Computed values

Crystal, Symmetry, System, Method, Remark, Result
CaLa₄Te₅ (calcium lanthanum telluride), I4/mmm, "neutral La antisite on the Te site (LaTe) (next to 4 Ca and 2 La), 50-atom cell, from the pure elements", MS-PBEl, doubtful: it includes the strain energy of another functional's geometry, energy of formation 6.0 eV
1T-NbS₂, -, "substitutional Si impurity at the S site (SiS), 12.5% Si", r2SCAN+rVV10, -, N(E) within ~0.4 eV of E_F 0.475 states/eV per atom